DFT results

amorphous SiO₂ surface at a coverage of 4.1 F atoms per nm², N atom (bonded to 2 C and Hf, and to Si of the surface) of intact adsorbed Hf(NEtMe)4, surface coverage 0.69 nm⁻² by HSE06 ΔSCF on r²SCAN+rVV10 geometries (remark: its lab check passed, but had no case like this; one small patch, and a learned potential made the glass; the surface is metastable, as it has a lower form) => N 1s core ionization energy (relative to the vacuum level of the surface with no adsorbate, calibrated using one experimental peak) 404.89 eV
F-43m GaAs host with hafnium incorporated at 3.12% of the gallium lattice positions (6.9×10²⁰ cm⁻³), neutral dopants arranged periodically, fixed undoped r2SCAN cell, without spin-orbit interaction by DFT-r2SCAN (remark: not checked against measurements; dopant states pin the Fermi level, so the carrier count is an estimate) => mag. moment/dopant 0.93 μ_B, μ(Hf) 0.41 μ_B, magnetic moment μNN on the neighbors of Hf -0.03 μ_B
monoclinic ZrO₂, hafnium-tantalum pair (HfZr–TaZr), charge 0, spin 1/2, about C1 symmetry, nucleus: Hf with 7 O at 2.05 to 2.26 Å, part of the defect, 3.45 Å from the atom with the most spin by r²SCAN on HSE06 geometries => Voronoi spin population of the atom 0.000 electrons
bixbyite Dy₂O₃, substitutional selenium impurity at the oxygen site (SeO) by DFT-r2SCAN (remark: 4f moments left out) => local magnetic moment on the Se atom in charge state -1, within its PAW sphere 0.01 μ_B
bare Si0.5Ge0.5(100), with buckled dimers (p(2×2)), C atom (in C8H13Pt; bonded to 3 H and C) of reacted Pt(MeCp)Me3 (split into C8H13Pt (on Ge and Si) and CH3 (on Si)), coverage 0.82 per nm² by r²SCAN+rVV10 (remark: one random arrangement of the alloy; other products may be lower) => minimum C–H bond length 1.09 Å, longest C–H bond 1.10 Å, carbon–carbon bond length 1.49 Å, height along the surface normal, measured from the adsorbate-free slab's topmost heavy atom 3.5 Å
clean Si(111)(2×2), adatom–rest-atom model, surface Si atom (bonded to 3 Si, and to Al of the adsorbate; 1.0 Å below the adsorbate-free surface's top heavy atom; one of 2 alike) beside reacted AlMe3 (split into C2H6Al (on Si) and CH3 (on Si)), surface coverage 0.65 nm⁻² by HSE06 ΔSCF on r²SCAN+rVV10 geometries (remark: its lab check passed, but had no case like this; the real surface's full reconstruction is left out; other products may be lower) => Si 2p3/2 core ionization energy (relative to the vacuum level of the surface with no adsorbate, calibrated using one experimental peak) 103.44 eV, ΔBE(Si 2p3/2) vs. the substrate peak -0.67 eV
the reaction Ni(iPr-dad)2* → Ni(iPr-dad)* + iPr-dad* on Ni/Si-terminated NiSi(111) precovered with 3.9 Cl per nm², 1.54 nm² cell, iPr-dad: 1,4-diisopropyl-1,4-diazabutadiene by rev-vdW-DF2 (remark: this method missed its lab check on clean surfaces' barriers; the search may have missed a lower arrangement of the layer) => apparent activation energy relative to the gas-phase reactant 0.42 eV
rutile MgF₂ (P4₂/mnm), iron at an interstitial site (Feᵢ), Δμi = 0 for all elements, relative to the elemental phases by rev-vdW-DF2 with HSE06 band edges (remark: a lower state may be missing; an unsure finite-size correction; not checked against measurements) => formation energy with the Fermi level at midgap 3.91 eV, defect charge state q (EF at midgap) 2 e
TiAl₃ (I4/mmm), substitutional rhodium impurity at the aluminum site (RhAl), most stable of the symmetry-inequivalent sites, chemical-potential limits from the pure elements or the onset of spontaneous vacancies, other compounds neglected by optB86b-vdW on r²SCAN geometries (remark: not checked against measurements) => heat of solution of bulk rhodium at the Ti-rich limit -0.74 eV, heat of solution of bulk rhodium at the Al-rich limit -0.20 eV
hexagonal wurtzite Al₀.₆₇Sc₀.₃₃N(0001) slab between the Ti-terminated (111) surfaces of two TiN electrodes shorted together, 8 cation planes thick, ordered alloy with zigzag chains of the rarer cation, rock-salt TiN strained to fit the film, single domain, with Y in place of all the outermost cations at its top interface, polarized away from the top interface, planes counted from the interface that the polarization points away from by r²SCAN+rVV10 (remark: not checked against measurements; the electrode is strained by up to 5.6%) => LDOS at EF (cation plane 7) 0.0053 per eV per cation, LDOS at EF (cation plane 8) 0.018 per eV per cation
N2H4 adsorbed on Ir(111) precovered with 7.8 Cl per nm², 1.03 nm² cell by RPBE//rev-vdW-DF2 (remark: the same calculation in rev-vdW-DF2 missed its lab check on clean surfaces; the layer rearranges into a higher form than its reference, and a lower one may exist; the search may have missed a lower arrangement of the layer) => E_ads (negative if bound) -0.95 eV, change in adsorbate binding energy from the clean surface (positive = weakened, negative = strengthened) -0.21 eV
C_Te/V_Te complex (vacancy on the opposite side of the layer) in free-standing monolayer 2H-MoTe₂ by rev-vdW-DF2 (remark: a lower bound, as the guest's own compounds aren't counted; not checked against measurements) => formation energy in the neutral charge state in the Mo-rich limit, with C referenced to graphite 2.91 eV, formation energy in the neutral charge state in the Te-rich limit, with C referenced to graphite 3.44 eV